First-principles data

CH3OH* dissociation into CH3O* + H* on the Ru(0001) surface at an acac coverage of 2.5 nm⁻² (1.59 nm² cell, acac: acetylacetonate) was studied in harmonic transition-state theory on r2SCAN+rVV10//rev-vdW-DF2 (remark: the same calculation in rev-vdW-DF2 missed its lab check on clean surfaces' barriers; any barrier to entering the layer is left out), where its log₁₀ of the reaction probability per gas-surface collision at 300 °C, without blocking by the layer equals -0.4.

the reaction Rh(acac)(cod)* → Rh(acac)* + cod* on Rh(111) precovered with 11.4 Al per nm² (1.57 nm² cell, acac: acetylacetonate, cod: 1,5-cyclooctadiene) was studied in harmonic transition-state theory on rev-vdW-DF2 (remark: this method missed its lab check on clean surfaces' barriers; the layer has a lower arrangement that the search missed; the barrier may be far too high, as the path may not begin at the reactant's lowest pose; the saddle has no imaginary mode on a rigid slab; the surface itself rearranges; the search may have missed a lower arrangement of the layer; may be too fast, as any rise to the separated fragments isn't counted), where its log10 of the probability of reaction per surface impingement from the gas at 300 °C equals 0.0.

Within harmonic transition-state theory on RPBE//rev-vdW-DF2, N2H4* dissociation to 2 NH2* on the Mo(321) surface covered with 2.7 CH2CHCH2 per nm² (supercell area of 1.11 nm²) (remark: any barrier to entering the layer is left out) is found to have a log₁₀ of the reaction probability per gas-surface collision at 300 °C, without blocking by the layer of -2.4.